First-principles data

According to r2SCAN+U, BaMn(CO3)F2 (space group P63/m) (at 300 K) has a grain-interior phonon thermal conductivity parallel to a at 100 nm grain size of 1.2 W m-1 K-1, a lattice thermal conductivity κL of an individual 100 nm crystallite along the b axis of 1.2 W m-1 K-1 and a lattice thermal conductivity along the c axis within a single 100 nm grain of 1.3 W m-1 K-1.

According to r2SCAN+rVV10, monoclinic V3MoS8 (space group Cm, No. 8) (for T = 600 K) (remark: metallic, and in good metals electrons carry most of the heat; the lattice part leaves out scattering by electrons, so may be too high) has a grain-interior phonon thermal conductivity parallel to a at 100 nm grain size of 0.59 W m-1 K-1, a lattice thermal conductivity κL of an individual 100 nm crystallite along the b axis of 18 W m-1 K-1 and a lattice thermal conductivity along the c axis within a single 100 nm grain of 15 W m-1 K-1.